Simulation summary

| Compound | System | Theory | Remark | Intensity-weighted band centre (harmonic) [cm-1] | Harmonic wavenumber ν̃ of the deuterated analogue (D instead of H) [cm-1] |
|---|---|---|---|---|---|
| otherwise H-covered Si(001)-2×1 | band of the rock of GeH3 bonded to Ge (2 modes per cell) at the reacting site after the step GeH4(g) → GeH3* + H* (at the two atoms of one dimer (bare Si and bare Ge)), 2.4 nm² cell | r2SCAN+rVV10 | the product may have lower forms | 461 | 338 |